Simulation summary

Calculations on polar orthorhombic (Pca21) HfO2 with Y on 6.25% of the cation sites and compensating vacancies on 1.56% of the O sites (Hf30Y2O63 SQS (one configuration), (111) film strained biaxially by 0%, collective polarization reversal, anions crossing the cation planes, Pbcm-mediated) with r2SCAN (remark: not checked against measurements) yield an activation barrier for ferroelectric switching of 176.2 meV per formula unit, an energy difference between the reversed and initial states at fixed dopant positions of 3.3 meV per formula unit and a spontaneous polarisation along c, taken as half the switched charge of 68.5 μC/cm2.
With HSE06 on r²SCAN+rVV10 geometries, we obtain for polar orthorhombic (Pca21) HfO2 with Al on 12.5% of the cation sites and compensating vacancies on 3.12% of the O sites ((001)-oriented film at -2% epitaxial strain, biaxial, one Hf28Al4O62 special quasirandom structure, uniform switching in which polar layers become spacers and vice versa) (remark: not checked against measurements; a more distorted form of the stress-free polar phase is lower) an activation barrier for ferroelectric switching of 13.9 meV per formula unit.
Calculations on polar orthorhombic (Pca21) HfO2 with In on 6.25% of the cation sites and compensating vacancies on 1.56% of the O sites ((111) film with ε_xx = ε_yy = -2% in the film plane, one Hf30In2O63 SQS supercell, all polar units switched together via the tetragonal phase) with PBEsol (remark: not checked against measurements; the tetragonal structure is distorted) yield an activation barrier for ferroelectric switching of 45.1 meV per formula unit, an energy difference between the reversed and initial states at fixed dopant positions of 5.2 meV per formula unit and a spontaneous polarisation along c, taken as half the switched charge of 53.3 μC/cm2.
Calculations on polar orthorhombic (Pca21) ZrO2 with Mg on 6.25% of the cation sites and Ta on 12.5% of the cation sites (stress-free, one quasi-random Zr26Ta4Mg2O64 cell, lowest unconstrained path found for polarization reversal in 32 formula units) with r2SCAN (remark: not checked against measurements) yield an activation barrier for ferroelectric switching of 31.9 meV per formula unit.
With LDA, we obtain for wz-AlN with Si and compensating vacancies on 6.25% and 2.08% of the cation lattice sites, respectively ((0001) film, +1% biaxial strain, one Al44Si3N48 SQS, lowest-barrier unconstrained switching path found, 48 f.u.) (remark: not checked against measurements) an activation barrier for ferroelectric switching of 67.4 meV per formula unit.
Calculations on Ca-doped wurtzite ZnO with Ca on 25% of cation sites ((0001) film, 0% biaxial strain, one Zn36Ca12O48 SQS, lowest-barrier unconstrained switching path found, 48 f.u.) with r2SCAN (remark: not checked against measurements) yield an activation barrier for ferroelectric switching of 41.6 meV per formula unit.
With HSE06 on r²SCAN+rVV10 geometries, we obtain for Cd-doped wurtzite ZnO with Cd on 8.33% of cation sites ((0001) film, +3% biaxial strain, one Zn44Cd4O48 SQS, lowest-barrier unconstrained switching path found, 48 f.u.) (remark: not checked against measurements) an activation barrier for ferroelectric switching of 46.9 meV per formula unit.
Calculations on wz-AlN:Li,Hf with 4.17% Li and 8.33% Hf as percentages of all cation sites (fully relaxed, one Al42Hf4Li2N48 SQS, lowest unconstrained polarization switching pathway found for 48 f.u.) with LDA (remark: not checked against measurements) yield an activation barrier for ferroelectric switching of 73.3 meV per formula unit.
With HSE06 on r²SCAN+rVV10 geometries, we obtain for polar orthorhombic (Pca21) ZrO2 with Pr on 6.25% of the cation sites and compensating vacancies on 1.56% of the O sites (fully relaxed, one Zr30Pr2O63 SQS, lowest unconstrained polarization switching pathway found for 32 f.u.) (remark: not checked against measurements) an activation barrier for ferroelectric switching of 26.6 meV per formula unit.
With r2SCAN, we obtain for polar orthorhombic (Pca21) Hf0.5Zr0.5O2 with Zn on 3.12% of the cation sites and compensating vacancies on 1.56% of the O sites (Zr16Hf15ZnO63 SQS (one configuration), (111) film strained biaxially by 0%, collective polarization reversal, anions crossing the cation planes, Pbcm-mediated) (remark: not checked against measurements) an activation barrier for ferroelectric switching of 155.2 meV per formula unit, an energy difference between the reversed and initial states at fixed dopant positions of 0.9 meV per formula unit and a spontaneous polarisation along c, taken as half the switched charge of 67.9 μC/cm2.
With r²SCAN+rVV10, we obtain for anion-substituted WZ AlN ([As] = 8.33% of anions) (no applied stress, Al48N44As4 supercell, polarity inversion in 48 f.u. via the lowest-energy unconstrained route found) (remark: not checked against measurements) an activation barrier for ferroelectric switching of 84.0 meV per formula unit.
Calculations on polar orthorhombic (Pca21) Hf0.75Zr0.25O2 with Ge on 6.25% of the cation sites (stress-free, one quasi-random Hf23Zr7Ge2O64 cell, lowest unconstrained path found for polarization reversal in 32 formula units) with r²SCAN+rVV10 (remark: not checked against measurements) yield an activation barrier for ferroelectric switching of 29.7 meV per formula unit.
With HSE06 on r²SCAN+rVV10 geometries, we obtain for polar orthorhombic (Pca21) HfO2 with Si on 6.25% of the cation sites and Ti on 6.25% of the cation sites (stress-free, one quasi-random Hf28Si2Ti2O64 cell, uniform polarization reversal with oxygen crossing the cation planes, through Pbcm) (remark: not checked against measurements; the polar phase is strongly distorted) an activation barrier for ferroelectric switching of 195.7 meV per formula unit.
With r²SCAN+rVV10, we obtain for ZrO2 (polar orthorhombic, No. 29) doped with Y and W on 12.5% and 6.25% of the cation sites respectively (fully relaxed, one Zr26Y4W2O64 SQS, lowest unconstrained polarization switching pathway found for 32 f.u.) (remark: not checked against measurements; the path passes a structure below both polar states) an activation barrier for ferroelectric switching of 12.7 meV per formula unit.
Calculations on Be-doped wurtzite ZnO with Be on 8.33% of cation sites ((0001) film, +2% biaxial strain, one Zn44Be4O48 SQS, lowest-barrier unconstrained switching path found, 48 f.u.) with HSE06 on r²SCAN+rVV10 geometries (remark: not checked against measurements) yield an activation barrier for ferroelectric switching of 48.8 meV per formula unit.
Calculations on Pca2_1 Hf0.5Zr0.5O2:Si with 3.12% Si on the cation sublattice and 3.12% uncompensated O vacancies on the O sublattice (zero stress, single Zr16Hf15SiO62 SQS, homogeneous polarization switching via the tetragonal phase) with r2SCAN (remark: not checked against measurements) yield an activation barrier for ferroelectric switching of 36.1 meV per formula unit, an energy difference between the reversed and initial states at fixed dopant positions of 16.2 meV per formula unit and a spontaneous polarisation along c, taken as half the switched charge of 48.9 μC/cm2.
With r²SCAN+rVV10, we obtain for polar orthorhombic (Pca21) Hf0.5Zr0.5O2 ((011) film, -1% biaxial strain, one Hf16Zr16O64 SQS, lowest-barrier unconstrained switching path found, 32 f.u.) (remark: not checked against measurements) an activation barrier for ferroelectric switching of 34.6 meV per formula unit.
Calculations on polar orthorhombic (Pca21) HfO2 with Gd on 12.5% of the cation sites and compensating vacancies on 3.12% of the O sites ((001) film with ε_xx = ε_yy = -2% in the film plane, one Hf28Gd4O62 SQS supercell, all polar units switched together via the tetragonal phase) with PBEsol (remark: not checked against measurements) yield an activation barrier for ferroelectric switching of 41.6 meV per formula unit, an energy difference between the reversed and initial states at fixed dopant positions of 39.1 meV per formula unit and a spontaneous polarisation along c, taken as half the switched charge of 40.8 μC/cm2.
Calculations on polar orthorhombic (Pca21) ZrO2 with Se on 1.56% of the anion sites (stress-free, Zr32O63Se cell, uniform polarization reversal through the tetragonal structure) with HSE06 on r²SCAN+rVV10 geometries (remark: not checked against measurements; the tetragonal structure is distorted) yield an activation barrier for ferroelectric switching of 49.7 meV per formula unit.
Calculations on Ca-doped wurtzite ZnS with Ca on 16.7% of cation sites (unstressed, one Zn40Ca8S48 SQS, uniform polarity inversion across the flat-layer hexagonal state) with LDA (remark: not checked against measurements) yield an activation barrier for ferroelectric switching of 239.0 meV per formula unit, an energy difference between the reversed and initial states at fixed dopant positions of 0.8 meV per formula unit and a spontaneous polarisation along c, taken as half the switched charge of 58.3 μC/cm2.
Calculations on O-doped wurtzite Al0.75Sc0.25N with O on 6.25% of anion sites and charge-compensating vacancies on 2.08% of cation sites ((0001) film, -1% biaxial strain, Al35Sc12N45O3 SQS cell, homogeneous polarization switching via the h-BN-like structure) with r²SCAN+rVV10 (remark: not checked against measurements) yield an activation barrier for ferroelectric switching of 352.1 meV per formula unit and an energy difference between the reversed and initial states at fixed dopant positions of 10.9 meV per formula unit.
With PBEsol, we obtain for Sn-doped polar orthorhombic ZrO2 (Pca2₁) with Sn on 6.25% of cation sites ((111) film, +2% biaxial strain, one Zr30Sn2O64 SQS, lowest-barrier unconstrained switching path found, 32 f.u.) (remark: not checked against measurements; the saddle is unconfirmed) an activation barrier for ferroelectric switching of 19.1 meV per formula unit.
Calculations on polar orthorhombic (Pca21) HfO2 with Mg on 6.25% of the cation sites and compensating vacancies on 3.12% of the O sites ((001) film at -2% biaxial strain, one quasi-random Hf30Mg2O62 cell, lowest unconstrained path found for polarization reversal in 32 formula units) with PBEsol (remark: not checked against measurements) yield an activation barrier for ferroelectric switching of 33.8 meV per formula unit.
With r²SCAN+rVV10, we obtain for polar orthorhombic (Pca21) Hf0.25Zr0.75O2 with Ba on 6.25% of the cation sites and compensating vacancies on 3.12% of the O sites (0 GPa, one Zr23Hf7Ba2O62 quasirandom supercell, spatially uniform +P to −P switching, cross-plane oxygen motion through Pbcm) (remark: not checked against measurements) an activation barrier for ferroelectric switching of 119.0 meV per formula unit, an energy difference between the reversed and initial states at fixed dopant positions of 0.5 meV per formula unit and a spontaneous polarisation along c, taken as half the switched charge of 59.5 μC/cm2.
With PBEsol, we obtain for wz-Al0.75Sc0.25N with Zr and compensating vacancies on 6.25% and 2.08% of the cation lattice sites, respectively ((0001) film, -3% biaxial strain, one Al32Sc12Zr3N48 SQS, lowest-barrier unconstrained switching path found, 48 f.u.) (remark: not checked against measurements) an activation barrier for ferroelectric switching of 72.4 meV per formula unit.
With LDA, we obtain for HfO2 (polar orthorhombic, No. 29) doped with Y and Nb on 6.25% and 6.25% of the cation sites respectively ((001) film, +2% biaxial strain, one Hf28Y2Nb2O64 SQS, lowest-barrier unconstrained switching path found, 32 f.u.) (remark: not checked against measurements; the path passes a structure below both polar states; its saddle is one of uniform reversal) an activation barrier for ferroelectric switching of 20.7 meV per formula unit.
Calculations on wz-GaN:Mg,Zr with 8.33% Mg and 8.33% Zr as percentages of all cation sites ((0001) film, 0% biaxial strain, one Ga40Mg4Zr4N48 SQS, lowest-barrier unconstrained switching path found, 48 f.u.) with PBEsol (remark: not checked against measurements) yield an activation barrier for ferroelectric switching of 97.0 meV per formula unit.
With r2SCAN, we obtain for ferroelectric orthorhombic ZrO2 (space group Pca21) with 3.12% of the anion sites occupied by Se (no applied stress, Zr32O62Se2 supercell, polarity inversion in 32 f.u. via the lowest-energy unconstrained route found) (remark: not checked against measurements) an activation barrier for ferroelectric switching of 23.4 meV per formula unit.
Calculations on Sn-doped polar orthorhombic HfO2 (Pca2₁) with Sn on 6.25% of cation sites ((001)-oriented film at -2% epitaxial strain, biaxial, one Hf30Sn2O64 special quasirandom structure, uniform switching in which polar layers become spacers and vice versa) with r2SCAN (remark: not checked against measurements) yield an activation barrier for ferroelectric switching of 89.2 meV per formula unit, an energy difference between the reversed and initial states at fixed dopant positions of 0.0 meV per formula unit and a spontaneous polarisation along c, taken as half the switched charge of 57.4 μC/cm2.
With HSE06 on r²SCAN+rVV10 geometries, we obtain for polar orthorhombic (Pca21) HfO2 with Be on 3.12% of the cation sites and compensating vacancies on 1.56% of the O sites (Hf31BeO63 SQS (one configuration), (001) film strained biaxially by -2%, collective polarization reversal, anions crossing the cation planes, Pbcm-mediated) (remark: not checked against measurements) an activation barrier for ferroelectric switching of 167.7 meV per formula unit.
Calculations on polar orthorhombic (Pca21) Hf0.5Zr0.5O2 with La on 12.5% of the cation sites and compensating vacancies on 3.12% of the O sites ((111) film, 0% biaxial strain, one Hf14Zr14La4O62 SQS, lowest-barrier unconstrained switching path found, 32 f.u.) with HSE06 on r²SCAN+rVV10 geometries (remark: not checked against measurements; the saddle is unconfirmed; may be too low) yield an activation barrier for ferroelectric switching of 64.5 meV per formula unit.
Calculations on ZrO2 (polar orthorhombic, No. 29) doped with Sr and Mo on 6.25% and 6.25% of the cation sites respectively (zero stress, single Zr28Sr2Mo2O64 SQS, homogeneous polarization switching via the tetragonal phase) with LDA (remark: not checked against measurements; probably an upper bound) yield an activation barrier for ferroelectric switching of 13.9 meV per formula unit.